Q: What does r2SCAN give for rhombohedral CrTiN2 [R-3m, no. 166]?
A: The volume is 9.2 Å³ per atom.

Task: estimate the HSE06 result for tetragonal Hg2SiTe4 [I-4, no. 82].
Answer: computed band gap 1.26 eV

Q: What does r2SCAN+rVV10 give for rhombohedral rubidium germanium chloride [R3m, no. 160]?
A: The density is 2.98 g/cm³, the energy above competing phases is 36 meV/atom and the cohesive energy is 3.29 eV/atom.

Task: estimate the r2SCAN result for tetragonal V5OsSi2 [P-4m2, no. 115].
Answer: volume 12.7 Å³ per atom

Q: What does HSE06 give for CdCl2-type cadmium bromide?
A: The computed band gap is 4.02 eV.
In the lab, CdBr2 (R-3m) shows a band gap of 4.5 eV.

Task: estimate the r2SCAN result for orthorhombic Pd3Sc2Te3 [Imm2, no. 44].
Answer: electronic permittivity 14.93

Q: What does r2SCAN+D4 give for GaTeCl [Pnnm]?
A: The computed Kane energy of the transition across the least direct gap is 6.40 eV.

Task: estimate the r2SCAN result for cubic PtCd2 [Fm-3m, no. 225].
Answer: magnetic moment 0.00 μB per atom